DFT results

Q: What does HSE06 give for the (011) facet of Ca₄MgS₅ (calcium magnesium sulfide) (No. 71) (terminated by a half-occupied layer of Mg, with S beneath, from the bulk band edges)?
A: The electron affinity is 2.25 eV.

Task: estimate the HSE06 result for the (001) facet of Sr₃Pt₂O₆ (strontium platinum oxide) (No. 15) (O-terminated, with SrPt beneath, from the bulk band edges).
Answer: electron affinity 1.44 eV

Task: estimate the r2SCAN+rVV10 result for the (100) surface of RbNaS (P4/nmm) (ending in half a plane of RbNaS over RbNaS, from the bulk band edges).
Answer: electron affinity 0.97 eV

Task: estimate the r2SCAN result for the (011̄1) facet of CaZn₂N₂ (calcium zinc nitride) (No. 164) (N-terminated, with CaZn₂ beneath, from the bulk band edges).
Answer: electron affinity 2.02 eV

Task: estimate the HSE06 result for the (110) surface of AgSiF5 (C2/c) (ending in Ag over F, from the bulk band edges).
Answer: electron affinity 3.42 eV

Task: estimate the r2SCAN result for the (011) facet of NaCuZr₂F₁₁ (sodium copper zirconium fluoride) (No. 2) (terminated by a half-occupied layer of F, with 2 F beneath, from the bulk band edges).
Answer: electron affinity 6.26 eV

Task: estimate the HSE06 result for the (101) surface of scheelite-type BaWO4 (I41/a) (ending in Ba over O, from the bulk band edges).
Answer: electron affinity 0.32 eV

Q: What does HSE06 give for a triclinic tungsten trioxide(001) slab (O-terminated, with WO₂ beneath, from the bulk band edges)?
A: The electron affinity is 6.03 eV.
When WO3 (P21/c) is measured, the electron affinity is 6.4 eV.

Task: estimate the HSE06 result for the (102) facet of BiCuSe₂ (bismuth copper selenide) (No. 62) (Se-terminated, with 2 Cu beneath, from the bulk band edges).
Answer: electron affinity 4.23 eV

Q: What does r2SCAN+U give for the (100) facet of In₂VO₅ (indium vanadium oxide) (No. 33) (O-terminated, with In, O, O and InV beneath, from the bulk band edges)?
A: The electron affinity is 4.68 eV.

Task: estimate the HSE06 result for a Sb₂AsSe₂(100) slab (No. 12) (Se-terminated, with Sb and As beneath, from the bulk band edges).
Answer: electron affinity 4.71 eV

Q: What does r2SCAN+U give for the (011̄) facet of Mn₃Fe₄V₆O₂₄ (manganese iron vanadium oxide) (No. 2) (O-terminated, with a half-occupied layer of Mn₂O₂ and VO₂ beneath, from the bulk band edges)?
A: The electron affinity is 5.15 eV.

Q: What does r2SCAN give for the (111) surface of Ba2ZnWO6 (Fm-3m) (ending in half a plane of Zn over BaO3, from the bulk band edges)?
A: The electron affinity is 1.36 eV.

Q: What does r2SCAN give for a β-iron tetraphosphide(010) slab (No. 15) (FeP₂-terminated, with 2 P beneath, from the bulk band edges)?
A: The electron affinity is 4.23 eV.

Task: estimate the HSE06 result for the (111) facet of YWO₄ (yttrium tungsten oxide) (No. 65) (O-terminated, with O and YW beneath, from the bulk band edges).
Answer: electron affinity 3.20 eV

Task: estimate the HSE06 result for the (101) surface of Sr3Cu2Sc2O5S2 (I4/mmm) (ending in ScO over O, from the bulk band edges).
Answer: electron affinity 1.42 eV

Q: What does r2SCAN give for the (0001) facet of Y₂AgCuO₄ (yttrium silver copper oxide) (No. 187) (terminated by a half-occupied layer of Ag, with O beneath, from the bulk band edges)?
A: The electron affinity is 1.36 eV.

Q: What does r2SCAN give for a lead aluminate(010) slab (No. 40) (terminated by a half-occupied layer of O, with Pb beneath, from the bulk band edges)?
A: The electron affinity is 2.35 eV.

Q: What does r2SCAN give for an orthorhombic indium molybdate(100) slab (O-terminated, with O and MoO beneath, from the bulk band edges)?
A: The electron affinity is 4.30 eV.

Q: What does r2SCAN+rVV10 give for the (100) surface of beta-SeO2 (Pmc21) (ending in half a plane of SeO over O, from the bulk band edges)?
A: The electron affinity is 3.20 eV.

Task: estimate the HSE06 result for the (111) facet of AlCr₅Se₈ (aluminum chromium selenide) (No. 216) (Cr-terminated, with Al beneath, from the bulk band edges).
Answer: electron affinity 3.39 eV

Task: estimate the r2SCAN+U result for the (010) facet of Rb₈Fe₂O₇ (rubidium iron oxide) (No. 14) (Rb-terminated, with Rb, O, FeO₂, Rb, Rb, O, Rb, Rb, FeO₂, O, Rb, Rb, Rb, Rb, O, FeO₂, Rb and Rb beneath, from the bulk band edges).
Answer: electron affinity -0.20 eV

Task: estimate the HSE06 result for a NaBa₄Sb₃O₁₂(310) slab (No. 229) (terminated by O (out of 3 O), with O beneath, from the bulk band edges).
Answer: electron affinity 2.78 eV

Q: What does HSE06 give for the (0001) surface of BaAl2O4 (P6322) (ending in Al over 3 O, from the bulk band edges)?
A: The electron affinity is 1.48 eV.

Task: estimate the r2SCAN result for the (110) facet of SrCu₂O₃ (strontium copper oxide) (No. 65) (terminated by a half-occupied layer of O, with Cu, O and Sr beneath, from the bulk band edges).
Answer: electron affinity 4.52 eV

Task: estimate the HSE06 result for a βII-lithium iron silicate(010) slab (terminated by 2 Li, with 2 O beneath, from the bulk band edges).
Answer: electron affinity 0.89 eV

Q: What does HSE06 give for the (102) surface of BaPr2ZnO5 (I4/mcm) (ending in Pr over O, from the bulk band edges) (remark: 4f levels left out)?
A: The electron affinity is 0.41 eV.

Q: What does r2SCAN+rVV10 give for a Ba₆TeSe₂S₃(712̄) slab (No. 12) (terminated by Ba₂SeS (out of Ba₆TeSe₂S₃), with Ba₆TeSe₂S₃ beneath, from the bulk band edges)?
A: The electron affinity is 2.33 eV.

Q: What does HSE06 give for the (101) facet of RbGdTe₄ (rubidium gadolinium telluride) (No. 125) (Te-terminated, with Te and RbGd beneath, from the bulk band edges)?
A: The electron affinity is 3.20 eV.

Q: What does r2SCAN+U give for the (130) surface of MnHfSb2O8 (Cmmm) (ending in half a plane of Sb over 2 O, from the bulk band edges)?
A: The electron affinity is 4.58 eV.

Q: What does HSE06 give for the (001) surface of Ni2FeO2(BO3) (Pbam) (ending in half a plane of Ni3O4 over NiFe2O6B2, from the bulk band edges)?
A: The electron affinity is 3.76 eV.

Q: What does HSE06 give for the (100) surface of SrNiC2 (Amm2) (ending in half a plane of Sr over NiC2, from the bulk band edges)?
A: The electron affinity is 1.40 eV.